α-cristobalite SiO2(101) with 4.9 single silanols per nm², band of the bend of OH bonded to Ga (one mode per cell) at the reacting site after the step Ga-O-H* + HfCl4 → Ga-O-HfCl3* + HCl (earlier: GaMe3 binds at O-H and loses Me as CH4, then H2O replaces the grafted group's Me with OH, releasing CH4 (twice)), 1.6 nm² cell | r²SCAN+rVV10 (remark: such values missed their lab check in r2SCAN+rVV10; the product may have lower forms) | ν̃_harm: 879 cm⁻¹
hydroxylated monoclinic HfO2(-111), with 2.3 terminal OH and 2.3 bridging OH per nm², band of the antisymmetric Hf-O stretch of O bonded to four Hf (one mode per cell) at the reacting site before the step O-H* + O-Hf(OH)3* → (O)2Hf(OH)2* + H2O (earlier: HfCl4 binds at O-H and loses Cl as HCl, then H2O replaces the grafted group's Cl with OH, releasing HCl (three times)), 1.3 nm² cell | r²SCAN+rVV10 (remark: such values missed their lab check in r2SCAN+rVV10; less sure, as it couples to atoms that were held) | ν̃_harm: 533 cm⁻¹ | harmonic band position after H → D exchange: 526 cm⁻¹
amorphous InGaZnO4 with 6.9 OH per nm², band of the bend of OH bonded to Ga and In (the 4th highest in wavenumber of 5 such; one mode per cell) at the reacting site after the step O-SiH2(NEt2)* + H2O → O-SiH2(OH)* + HNEt2 (earlier: SiH2(NEt2)2 binds at O-H and loses NEt2 as HNEt2), 1.2 nm² cell | DFT (PBEsol) (remark: such values missed their lab check in r2SCAN+rVV10; one small patch, and a learned potential made the glass; the product may have lower forms) | ν̃_harm: 797 cm⁻¹
hydroxylated α-Al2O3(0001) with a bridging OH density of 15.3 nm⁻², band of the antisymmetric C-H stretch of CH3 bonded to N (the higher in wavenumber of 2 such; 2 modes per cell) at the reacting site before the step O-H* + O-SiMe2(NMe2)* → (O)2SiMe2* + HNMe2 (earlier: SiMe2(NMe2)2 binds at O-H and loses NMe2 as HNMe2), cell area 1.4 nm² | r²SCAN+rVV10 (remark: such values missed their lab check in r2SCAN+rVV10) | intensity-weighted ⟨ν̃_harm⟩: 3108 cm⁻¹ | fundamental frequency in the Morse oscillator model: 2975 cm⁻¹ | harmonic band position after H → D exchange: 2298 cm⁻¹
sphalerite-type ZnS(110) with a 2:1 mix of molecular and dissociated (SH + H) H2S, totaling one molecule per surface Zn, band of the free S-H stretch of hydrogen-bonded SH2 bonded to Zn (mixed with the S-H stretch of SH bonded to Zn; one mode per cell), cell area 1.2 nm² | rev-vdW-DF2 | ν̃_harm: 2540 cm⁻¹
clean Mo(110), band of the in-plane vibration of H bonded to three Mo (the lower in wavenumber of 2 such; one mode per cell) at the reacting site after the step H2O → OH* + H* (H2O dissociates at a bond to H), cell area 1.1 nm² | rev-vdW-DF2 (remark: such values missed their lab check in r2SCAN+rVV10; the product may have lower forms) | ν̃_harm: 704 cm⁻¹
Ru(0001), with a quarter layer of O in hcp hollows (2×2), band of the rock of CH3 bonded to C (the higher in wavenumber of 2 such; one mode per cell) at the reacting site after the step Pt(MeCp)Me3 → Pt(MeCp)Me2* + Me*, 1.0 nm² cell | r²SCAN+rVV10 (remark: such values missed their lab check in r2SCAN+rVV10; the product may have lower forms) | ν̃_harm: 1034 cm⁻¹ | harmonic band position after H → D exchange: 850 cm⁻¹
wurtzite GaN (P6_3mc), P–Be defect pair (P(N)–Be(Ga)), charge +1, C1 symmetry, local vibrational mode: the 6th highest of 8, in a phonon gap | DFT (r2SCAN) (remark: its lab check passed, but had no case like this) | ν_harm: 437 cm⁻¹